Simulation summary

In3Ga5P5As3 in Pmm2 was studied in HSE, where its theoretical bandgap equals 1.40 eV.
Within MGGAC, PdV2Si2 in P4/mbm (-2.25% biaxial strain in the (001) plane, other dimensions held) is found to have a theoretical bandgap of 0.00 eV.
Within HSE, ordered BaMgAl0.25Ga0.75 in I4mm (-0.75% uniaxial strain along [110]) is found to have a theoretical bandgap of 0.00 eV.
Within r²SCAN, Ni3CoHf4Ge4 in I-42m (-1% biaxial strain in the (001) plane) is found to have a theoretical bandgap of 0.00 eV.
Fe2HfYCGe2 in Cm was studied in GGA-PBEsol, where its theoretical bandgap equals 0.00 eV.
Within HSE12s, SnCuPd2 in Fm-3m is found to have a theoretical bandgap of 0.00 eV.
Ba2SrIn2As4 in C2/m was studied in r²SCAN, where its theoretical bandgap equals 0.47 eV.
Within OFR2, Au3RhHf2 in P4mm is found to have a theoretical bandgap of 0.00 eV.
Co6CrV in P-6m2 was studied in GGA-PBEsol, where its theoretical bandgap equals 0.00 eV.
Within optPBE-vdW, CrCu2Br6 in R3 is found to have a theoretical bandgap of 0.00 eV.
Within AM05, ZrTi2PdSi4 in Pm (+0.8% biaxial strain in the (010) plane) is found to have a theoretical bandgap of 0.00 eV.
PbBeNa2P2 in P3m1 was studied in GGA-PBEsol, where its theoretical bandgap equals 0.26 eV.